DFT results

We ran HSE06@PBE on the neutral Se(S) defect (site 2 of 3) in a sheet of W2S3Se (36-site supercell) (remark: doubtful) and found that its conduction band minimum below the vacuum level is 3.07 eV. We ran PBE on the tetragonal NaMgAs(001) surface (P4/nmm, No. 129) (21.6 Å slab) and found that its conduction band minimum below the vacuum level is 2.02 eV. When the (10-10) surface of MgS (P63mc) (3.4 Å film) is calculated with HSE06@PBE, the conduction band minimum below the vacuum level is 2.29 eV. When an isolated sheet of monoclinic HfPtS4 (P2/m, No. 10) (layer count 1) is calculated with PBE+D3(BJ) (remark: doubtful: the cell's symmetry or starting geometry may have kept it from a lower structure), the conduction band minimum below the vacuum level is 5.13 eV. When the tetragonal In3P2Sb(100) surface (I-4m2, No. 119) (10.8 Å slab) is calculated with HSE06, the conduction band minimum below the vacuum level is 3.82 eV. We ran PBE on the (010) surface of M-type LuTaO4 (C2/c) (10.9 Å film) and found that its conduction band minimum below the vacuum level is 3.42 eV. When the zinc-blende SiGe(110) surface (d_slab = 9.8 Å, hydrogen termination) is calculated with AM05, the conduction band minimum below the vacuum level is 3.43 eV. We ran r2SCAN on the (11-20) surface of In5P2AsSb2 (R3m) (8.7 Å film) and found that its conduction band minimum below the vacuum level is 3.89 eV. When the tetragonal LiSbTe2(100) surface (P-421m, No. 113) (14.6 Å slab) is calculated with HSE06, the conduction band minimum below the vacuum level is 4.29 eV. We ran PBEsol on the rutile-type magnesium dihydride(001) surface (13.5 Å slab) and found that its conduction band minimum below the vacuum level is 2.14 eV. We ran PBE on the ferroelectric lithium metatantalate(11-20) surface (R3c, No. 161) (7.7 Å slab) and found that its conduction band minimum below the vacuum level is 3.94 eV. We ran PBEsol on the trigonal In3NP2(11-20) surface (P3m1, No. 156) (3.9 Å slab) and found that its conduction band minimum below the vacuum level is 3.85 eV. When the beta-NaFeO2-type magnesium silicon nitride(010) surface (13.0 Å slab) is calculated with HSE06, the conduction band minimum below the vacuum level is 2.14 eV. We ran PBEsol+D3(BJ) on the rock-salt zinc monoxide(110) surface (15.1 Å slab) and found that its conduction band minimum below the vacuum level is 4.72 eV. When ZnO (P63mc) is measured, the electron affinity is 4.35 eV (approximate). When the orthorhombic HfSnO4(100) surface (Cmmm, No. 65) (13.5 Å slab) is calculated with MS2, the conduction band minimum below the vacuum level is 5.85 eV. When the Si(As) defect (site 3 of 3) in a sheet of Ge2AsP (11.1% Si doping) is calculated with PBE+D3(BJ) (remark: doubtful), the conduction band minimum below the vacuum level is 4.80 eV.